DFT results

PBEsol (partly with r²SCAN force constants) + T-matrix and Boltzmann transport predicts that Ni on Ga's site in zinc-blende GaAs (F-43m) (charge -1, 2 unpaired electrons, no free-carrier scattering, 1e20 defects/cm³) (remark: the same calculation in r2SCAN missed its lab check on dopants that give free carriers; leaves out scattering by the defect's spin or reorientation; from a small supercell, whose images affect the defect strongly; sensitive to a small gap between the defect's levels) has a κ_L (300 K, defect mass perturbation only) of 35.6 W m⁻¹ K⁻¹.
HSE06 gives a vacancy of Si next to interstitial H in zinc-blende SiGe (F-43m) (an ordered alloy, charge -1, spin 1, about C3v symmetry, nucleus: H with 1 Ge at 1.53 Å, part of the defect, 2.71 Å from the atom with the most spin) a smallest-magnitude principal value of the ¹H hyperfine tensor of -0.15 MHz, a middle principal ¹H HFC value by magnitude of -1.27 MHz and a ¹H A-tensor principal component of greatest magnitude of -1.27 MHz.
optB88-vdW on rev-vdW-DF2 geometries predicts that an ordered monolayer of the thiol C2H6S (R-SH → RS* + ½ H2, R = ethyl) on clean cobalt (0001) surface (packing density 5.44 molecules/nm², 2 per supercell) (remark: not checked against measurements; uncertain by about 0.2 μB) has a change in spin moment of the ferromagnetic slab upon adsorption of -0.5 μB per molecule.
r²SCAN-D4//ωB97X-D3(BJ) gives the gas-phase dissociative ionization e⁻ + AlHEt2 → AlHEt⁺ + C2H5 + 2 e⁻ (remark: not checked against measurements) a thermodynamic threshold energy at 0 K of 9.60 eV.
transition-state theory on optB88-vdW//r²SCAN+rVV10 gives the reaction MoF6 → MoF5* + F* on bare cubic TaN(100), distorted (surface cell area 1.54 nm², p = 10 Pa) (remark: r2SCAN+rVV10 missed its lab check on sticking probabilities; a lower path may exist; a structure isn't fully relaxed; its electronic state is in doubt; the ideal slab's distortion is peculiar to this cell) an Arrhenius activation energy for reaction from the adsorbed state (250 °C) of 0.11 eV, a log10(k/s⁻¹) from the adsorbed state at 250 °C of 12.0, a lg(k_rev/s⁻¹), T = 250 °C of -10.7 and a log10 of the probability of reaction per gas-surface collision at 250 °C of 0.0.
r²SCAN ΔSCF on r²SCAN+rVV10 geometries gives a C atom (in C3H6O2; bonded to 2 H and 2 C) of reacted EtCOOH (inserted into a surface Si-Si bond) on silicon (100) surface (2×1) whose dimers each carry one hydrogen atom and one OH group, with all the groups on the same side of the row (adsorbed at an areal density of 0.85/nm²) (remark: not checked against measurements; other products may be lower) a core-level C 1s binding-energy shift (relative to C bonded to 2 H and 2 C in gaseous EtCOOH) of -1.94 eV, an initial-state part of the C 1s shift (relative to C bonded to 2 H and 2 C in gaseous EtCOOH) of -0.20 eV and a final-state (screening) part of the C 1s shift (relative to C bonded to 2 H and 2 C in gaseous EtCOOH) of -1.74 eV.
r²SCAN on r²SCAN+rVV10 geometries predicts that an F atom (bonded to Ti) of intact adsorbed TiF4 on clean NiAl(110) slab (adsorbed at an areal density of 1.08/nm²) has a Bader atomic charge q(F) in the electronic ground state of -0.64 e, a Bader charge of F with the core hole (hole charge included) of 0.01 e and a screening electrons gained by the adsorbate with the core hole (Bader count, which overstates charge transfer) of 0.66.
r2SCAN predicts that an O atom (bonded to 3 Ga; 3.38 Å from the defect) at an O vacancy holding two H (charge +2; as one H on metal and a hydroxyl; the missing O was bonded to 3 Ga; nearest metals Ga at 1.8 Å, Ga at 1.9 Å, Ga at 2.4 Å, Ga at 3.1 Å and Ga at 3.5 Å) in Ga2O3 (amorphous) (remark: such values missed their lab check; a learned potential made the glass) has a ¹⁷O quadrupole coupling C_Q (eQV_zz/h) of 6.12 MHz and an asymmetry parameter η of the electric field gradient tensor of 0.42.
scalar-relativistic LDA predicts that an isolated pair of neutral Al and Cr atoms (lowest electronic state found, relative to the separate atoms) (remark: not checked against measurements) has an interaction potential at an internuclear distance of 0.45 Å of 887.1 eV, an interaction potential at an internuclear distance of 0.5 Å of 653.5 eV, an interaction potential at an internuclear distance of 0.6 Å of 382.8 eV, an interaction potential at an internuclear distance of 0.7 Å of 242.7 eV, an interaction potential at an internuclear distance of 0.8 Å of 158.1 eV and an interaction potential at an internuclear distance of 0.9 Å of 100.7 eV.
RPBE//rev-vdW-DF2 predicts that an adlayer of atomic F on Si-terminated Mo3Si(110) (1.35 nm² cell) (remark: not checked against measurements; the surface itself rearranges) has a ΔE_f per adsorbate at 8.9 nm^-2 vs. F2(g), mean of -3.44 eV, a ΔE_f per adsorbate at 11.8 nm^-2 vs. F2(g), mean of -3.35 eV and a ΔE_f per adsorbate at 14.8 nm^-2 vs. F2(g), mean of -3.26 eV.
RPBE predicts that Al (aluminum) (#225) (under (111)[11-2] shear, all other stress components relaxed) (remark: not checked against measurements; in r2SCAN an instability sets in before the peak) has an engineering shear strain γ at the ideal shear strength of 19.6 %.
r2SCAN gives a self-adatom on bcc W(321) (ideal, unreconstructed surface) (remark: not checked against measurements; a lower path may exist) a Vineyard frequency prefactor, [-111] crossing hop of 11 THz and an imaginary frequency at the top of the migration barrier across [-111], given as a positive number of 1.5 THz.